Calculated properties

Task: estimate the r2SCAN+rVV10 result for Cs3Y2PuTe6 (#12).
Answer: magnitude of the Pu spin magnetic moment with spin-orbit coupling 4.80 μ_B and total spin moment M_spin with spin–orbit coupling (SOC) 4.87 μB per formula unit

Q: What does DFT-r2SCAN give for Na3Mn3CrSe8 (R-3m)?
A: The magnetic moment is 0.93 Bohr magnetons per atom.